{"compound": "gas-phase dissociation TaCl3(NMe2) → TaCl3 + NMe2", "method": "r²SCAN-D4//ωB97X-D3(BJ)", "remark": "not checked against measurements; a ground state's spin is unsure", "bond dissociation energy (BDE) at 0 K [eV]": 3.68}